Calculated properties

a-HfO2 with an OH site density of 6.7 sites/nm², reaction MoO2Cl2 → MoO2Cl* + Cl* at a full inhibitor layer of butylphosphonic acid (bound by BuPO3H2 + OH* → PC4H10O3* + H2O; 3.3 per nm²), 1.19 nm² supercell, gas pressure 10 Pa by transition-state theory on ωB97M-V//r2SCAN+rVV10 (remark: not checked against measurements; an unconfirmed saddle; one patch of a glass that a learned potential made; with estimated vibrations) => log10 of the rate constant of the reaction from the adsorbed state in s⁻¹ (400 °C) 8.0
a-SiO2 with an OH site density of 4.1 sites/nm², reaction O-H* + Si3H8 → O-SiH2(SiH3)* + SiH4, 1.45 nm² supercell, gas pressure 10 Pa by transition-state theory on HSE06-D3(BJ)//r2SCAN+rVV10 (remark: r2SCAN+rVV10 missed its lab check on sticking probabilities; one patch of a glass that a learned potential made; the slab has a lower form; with estimated vibrations) => log10 of the rate constant of the reaction from the adsorbed state in s⁻¹ (250 °C) -5.9
a-Al2O3 with an OH site density of 7.2 sites/nm², reaction C4H12NSi* + H2O → C4H13NOSi + H* at a full inhibitor layer of bis(dimethylamino)dimethylsilane (bound by SiMe2(NMe2)2 + H* → SiC4H12N* + C2H7N; 1.8 per nm²), 1.11 nm² supercell, gas pressure 10 Pa by transition-state theory on rev-vdW-DF2//r2SCAN+rVV10 (remark: r2SCAN+rVV10 missed its lab check on layers' densities and losses; a higher saddle may lie on the way; one patch of a glass that a learned potential made; the slab has a lower form; with estimated vibrations) => log10 of the rate constant of the reaction from the adsorbed state in s⁻¹ (250 °C) -3.7
amorphous Si3N4 with 4.3 NH2 and 4.3 NH per nm², reaction N-H* + Ru(dmbd)(CO)3 → N-Ru(CO)3(dmbd·H)* (Ru(dmbd)(CO)3 = tricarbonyl(2,3-dimethylbutadiene)ruthenium), 1.16 nm² cell, gas at 10 Pa by transition-state theory on HSE06-D3(BJ)//r2SCAN+rVV10 (remark: r2SCAN+rVV10 missed its lab check on sticking probabilities; a lower path may exist; its edge-sharing tetrahedra may be unusually reactive; one patch of a glass that a learned potential made; the slab has a lower form; with estimated vibrations) => log10 of the rate constant of the reaction from the adsorbed state in s⁻¹ (250 °C) -4.3
bare (0001) face of ruthenium, reaction [C2F3O2]* + Ru(EtCp)2 → EtCp* + [C2F3O2]Ru(EtCp)* (Ru(EtCp)2 = bis(ethylcyclopentadienyl)ruthenium) at a full inhibitor layer of CF3COOH (bound by CF3COOH → C2O2F3* + ½ H2; 6.3 per nm²), 1.57 nm² supercell, gas pressure 10 Pa by transition-state theory on optB88-vdW//r2SCAN+rVV10 (remark: not checked against measurements; a structure isn't fully relaxed; a surface atom is drawn up, over an unknown barrier; from a constrained structure, not a true saddle; its electronic state is in doubt; with estimated vibrations) => log10 of the rate constant of the reaction from the adsorbed state in s⁻¹ (250 °C) -76.4
bare (110) face of tungsten, reaction HfCl4 → HfCl3* + Cl* at a full inhibitor layer of pyrrole (bound by pyrrole → C4H4N* + ½ H2; 4.7 per nm²), 1.48 nm² supercell, gas pressure 10 Pa by transition-state theory on optB88-vdW//r2SCAN+rVV10 (remark: not checked against measurements; with estimated vibrations) => log10 of the rate constant of the reaction from the adsorbed state in s⁻¹ (250 °C) -2.5